Simulation summary

Ti4C3N (R-3m), (0001) in-plane biaxial strain of +1.5% | PBEsol | calculated band gap: 0.0 eV
HfZrC2 (P4/mmm), uniaxially strained by -3% along [100] | LDA (remark: without LO-TO splitting) | top optical phonon: 572 cm⁻¹
B2 TiRh (Pm-3m) | PBEsol | energy of formation: -0.7 eV per atom [experiment: TiRh (phase not stated): formation enthalpy = -143 kJ/mol (calorimetry at 1400 K, high-temperature mixing calorimetry)]
ZnSi2O5 (Cmcm) | PBEsol | mean electron mass: 0.38 electron masses
In2GaAlSe6 (P-6m2) | PBE | density: 5.239 g/cm³ | mean distance to the nearest neighbour: 2.602 Å | lattice constant a: 4.231 Å | lattice constant c: 16.36 Å | mean distance from the Se site to its first shell of neighbours: 2.639 Å
GeSi2O6 (C2), uniaxially strained by +0.75% along [001] | PBE | energy relative to the unstrained cell: 0.121 meV/atom | uniaxial stress, positive in tension: 0.639 GPa
Y3Sc2In3N8 (Cm) | PBEsol | mean electron mass: 0.38 electron masses
BaPbHf2O6 (P4/mmm) | PBEsol | calculated smallest direct gap: 3.572 eV
CoIrSi2 (P2_1) | MACE-MPA-0 (machine-learned potential) | lowest optical phonon at the zone centre (negative if imaginary): 94.16 cm⁻¹
HfN (P6_3/mmc), (0001) in-plane biaxial strain of -0.5% | r²SCAN | density of states at the Fermi level: 0.269 states/eV per atom
In4TeSe2S (R3m), -1.5% biaxial strain in the (0001) plane | PBE+D3(BJ) | hole mass (harmonic mean over directions): 0.356 m_e | energy relative to the unstrained cell: 3.186 meV/atom | mean in-plane stress, positive in tension: -1.149 GPa
MoZr2Se6 (C2/m) | rev-vdW-DF2 (remark: not the ground state) | density of states within about 0.2 eV of the Fermi level: 0.544 states/eV per atom | spin polarisation near the Fermi level: 13.24 % | largest spin moment on one atom: 0.833 μB
Nb4S3Se4Te (P3m1) | r²SCAN+D3(BJ) | density: 5.810 g/cm³ | mean distance to the nearest neighbour: 2.560 Å | lattice constant a: 3.434 Å | lattice constant c: 25.50 Å | mean distance from the Nb site to its 6 nearest neighbours: 2.576 Å
Zn4S3Se (P3m1) | Stillinger-Weber (force field) (remark: without LO-TO splitting) | top optical phonon: 465 cm⁻¹
SnCoPF (P4/mmm) | PBE | longitudinal speed of sound in a polycrystal: 4.300 km/s | transverse speed of sound in a polycrystal: 2.320 km/s | elastic Debye temperature: 296.0 K
MgZnSi2O6 (Cm), +2% uniaxial strain along [010], other dimensions held | PBEsol | energy relative to the unstrained cell: 4.024 meV/atom | uniaxial stress, positive in tension: 6.651 GPa
BC2N (Pmm2) | PBEsol | volume: 6 Å³ per atom
TaReS2Te2 (P-6m2) | PBE+D3(BJ) | density of states within about 0.2 eV of the Fermi level: 0.603 states/eV per atom
NbWS4, sheet, +2% biaxial strain in its plane | PBEsol | density of states within about 0.2 eV of the Fermi level: 0.414 states/eV per atom | energy relative to the unstrained cell: 11.44 meV/atom | mean in-plane stress, positive in tension: 3.034 N/m
ReNb (Pm-3m), at 4 GPa | LAK | volume: 17 Å³ per atom
ZrPtS4 (P2/m) | PET-OMAD-S+D3(BJ) (machine-learned potential) | shear modulus (Hill average): 29.29 GPa | Young's modulus (Hill average): 74.08 GPa
Mg5S3Se2 (R3m) | PET-MAD-S 1.6 (machine-learned potential) | bulk modulus: 53 GPa
Cu2Mn2AsSb (P4mm) | PET-OMat-S (machine-learned potential) (remark: not the ground state; without LO-TO splitting) | top optical phonon: 269 cm⁻¹
AuCrS2 (P-3m1) | PBE | net moment: 0.8 μB per atom